{"formula": "unsupported (110) thin film of polar orthorhombic HfO2 (space group Pmn21) with a thickness of 8 metal-atom layers", "case": "indices based on a 3.4 × 5.1 × 3.8 Å unit cell, bare surfaces", "xc": "r²SCAN+rVV10", "remark": "not checked against measurements", "γ_surf (mean of both faces) [J/m²]": 1.7, "energy with respect to the bulk monoclinic (P21/c) phase [meV per cation]": 411.7, "energy of the parent bulk crystal relative to the bulk monoclinic (P21/c) phase [meV per cation]": 109.9, "unsigned vacuum potential jump ΔV_vac between opposite faces [eV]": 0.01}
{"formula": "unsupported 8-cation-layer (101) slab cleaved from ferroelectric o-ZrO2 (Pca21)", "case": "in-plane lattice biaxially strained by -3%, c is the polar axis, negative face decorated with H⁺ and positive face with OH⁻, each at 1 per 35 Å²", "xc": "r²SCAN+rVV10", "remark": "not checked against measurements", "γ_surf (mean of both faces, relative to the equally strained crystal and free H2O at 0 K) [J/m²]": 1.3, "energy relative to the bulk monoclinic (P21/c) phase without strain and free H2O at 0 K [meV per cation]": 462.2, "E_rel of the parent bulk at equal strain (ref. unstrained bulk m-phase, P21/c) [meV per cation]": 111.8}
{"formula": "isolated slab with 2 metal-atom layers built from bulk antipolar Pbca Hf0.5Zr0.5O2 in the (211) orientation", "case": "indices based on a 10.0 × 5.2 × 5.1 Å unit cell, layered Hf/Zr ordering, bare surfaces", "xc": "r²SCAN on r²SCAN+rVV10 geometries", "remark": "not checked against measurements; it may have no barrier to the lower form; only metastable", "γ_surf (mean of both faces) [J/m²]": 1.3, "energy with respect to the bulk monoclinic (P21/c) phase [meV per cation]": 958.4, "unsigned vacuum potential jump ΔV_vac between opposite faces [eV]": 0.03}
{"formula": "a free-standing (112) film of 8 cation layers cut from anatase (I41/amd) TiO2", "case": "bare", "xc": "r²SCAN+rVV10", "remark": "not checked against measurements", "γ_surf (mean of both faces) [J/m²]": 1.2, "unsigned vacuum potential jump ΔV_vac between opposite faces [eV]": 0.02}